Calculated properties

Task: estimate the HSE06 result for a C dangling bond (backed by three Si) near the interface of SiO2 on the polar faces of 4H-SiC (0.8 Å into the 4H-SiC from interface 2, the C face, (000-1), of 4H-SiC against SiO2, total charge +1, reaction: C-F → bare C + F in a nearby bond) (remark: one path at one site in one model; not checked against measurements).
Answer: energy of the final state relative to the neutral passivated site alone and a hole at the valence edge of 4H-SiC 3.20 eV